Computed values

Compound & Symmetry & Theory & Formation energy per atom [eV/atom] \\
\hline
Nb3Au2N & P4132 & r2SCAN & -0.61 \\
monoclinic L-histidine (C6H9N3O2) & - & r²SCAN+rVV10 & -0.33 \\